Calculated properties

ordered P2Se2.5S0.5 (Cm, #8) by PBEsol+D3(BJ) (remark: doubtful: it includes the strain energy of another functional's geometry) → mixing enthalpy with respect to C2/m P2Se3 and C2/m P2S3 7.371 meV atom⁻¹
P4SeS5 (Cm) by r²SCAN+D4 (remark: doubtful: the cell and its end members may not have kept one structure) → mixing enthalpy with respect to C2/m P2Se3 and C2/m P2S3 5.775 meV atom⁻¹